DFT results

## rhombohedral Cd3N2 (cadmium nitride) (R-3c)
MN15-L results
density of states within about 0.2 eV of the Fermi level: 0.114 states/eV per atom

## YHCl2 (P63/mmc), +0.5% uniaxial strain along [1-100]
HSE06+D3(BJ) results
mean electron effective mass: 0.78 electron masses